Simulation summary

LaY₂ScO₆ (P3m1) by GW (G0W0@PBEsol) → theoretical E_g^dir 5.749 eV
CdPbSSe (Pmm2), in the CdHgSSe lattice by r2SCANh → theoretical E_g^dir 1.837 eV
zircon-type scandium orthophosphate (I4₁/amd), (001) biaxial strain, ε = +1% by DFT-LDA → theoretical E_g^dir 4.777 eV
pyrochlore Y2Hf2O7 (Fd-3m), at 16 GPa by DFT (PBEsol) → theoretical E_g^dir 2.928 eV